Compound  System  Method  Remark  Result
Mo  diffusion of molybdenum-site tantalum via molybdenum vacancies, path: the lowest for long-range travel  PBEsol  -  migration barrier 1.34 eV
amorphous HfO2 film on amorphous SiO2  Si atom (bonded to 3 O at 1.73 to 1.74 Å; 1.8 Å from the defect's centre; 3.2 Å into the amorphous SiO2 from the interface) at an O vacancy (charge -2; 3.1 Å into the amorphous SiO2 from the interface) in a stack  r2SCAN ΔSCF on HSE06 geometries  atoms' shifts narrowly missed their lab check; one small model of the interface; the frozen core made Si's shifts 12% too large in test molecules; not converged with the cell's size  core-level Si 2p binding-energy shift (relative to the same atom without the defect) -4.18 eV